Simulation summary

crystal & symmetry & system & functional & remark & result \\
\hline
TiRuFeAl & F-43m & - & r²SCAN & - & E$_{form}$ -0.55 eV/atom \\
rhombohedral PdKF$_{6}$ & R$\bar{3}$m, no. 166 & -3.6% uniaxial strain along [1-100] & r²SCAN & - & c 7.229 angstrom; theoretical density 3.839 g/cm³; ⟨d$_{NN}$⟩ 1.975 angstrom; shortest K–X distance (X in the first shell) 2.625 angstrom; maximum distance from K to its first-shell neighbors 2.922 angstrom; average lateral strain 1.014 % \\
trigonal InWO$_{4}$ & P$\bar{3}$m1, no. 164 & - & r²SCAN & - & mean atomic volume 18.3 Å^3/atom \\
CrWO$_{6}$ & - & 2D slab & LDA+U & doubtful & electron affinity χ 8.14 eV \\
tetragonal MoCs$_{3}$O$_{8}$ & I$\bar{4}$2m, no. 121 & - & GGA-PBEsol & - & largest atomic spin magnetic moment 0.861 μ_B; optical transition energy (median) 9.382 eV \\
tetragonal Cu$_{3}$Pt$_{2}$Co$_{2}$ & I4mm, no. 107 & - & SOGGA & - & mean density of states in a window of roughly ±0.2 eV centred on E$_{F}$ 0.892 states/eV per atom; spin polarization ratio near the Fermi energy -60.08 %; largest atomic spin magnetic moment 1.921 μ_B \\
tetragonal BiPd$_{6}$Ta & P4/mmm, no. 123 & - & SevenNet-0 (machine-learned potential) & - & B$_{0}$ 133 GPa \\
Mg4RhPd2Ag & R-3m & +3% biaxial strain in the (0001) plane & GGA-PBEsol & - & mean atomic volume 16.5 Å^3/atom \\